amorphous SiO2 with 4.1 OH/nm², band of the bend of OH bonded to Si (the lower in wavenumber of 2 such; 2 modes per cell) at the reacting site before the step O-H* + O-HfBr3* → (O)2HfBr2* + HBr (earlier: HfBr4 binds at O-H and loses Br as HBr), 1.5 nm² cell | rev-vdW-DF2 (remark: such values missed their lab check in r2SCAN+rVV10; one small patch, and a learned potential made the glass) | intensity-weighted band center in the harmonic approximation: 853 cm-1